Computed values

| formula | space group | functional | remark | calculated energy band gap [eV] |
|---|---|---|---|---|
| S3SeVZr | #6 | HISS | doubtful: the run may have ended in a false, metastable or unconverged electronic or spin state | 0.00 |